Calculated properties

crystal & symmetry & case & theory & result \\
\hline
monoclinic Fe$_{2}$Pd$_{6}$CuAg & Cm & - & DFT (PBEsol) & E$_{form}$ -0.04 eV/atom \\
rhombohedral PuO & R$\bar{3}$m & +2.4% uniaxial strain along [1-100] & TM & maximum site-projected spin moment 4.828 μ_B \\
monoclinic Sn$_{2}$Sb$_{2}$O$_{7}$ & C2/m & - & DFT (PBEsol) & average DOS within approximately ±0.4 eV of the Fermi level 0.201 states/eV per atom \\
triclinic C$_{14}$H$_{16}$Sb$_{2}$S$_{6}$ & P$\bar{1}$ & at 4 GPa & DFT-LDA & calculated E$_{gap}$ 0.36 eV \\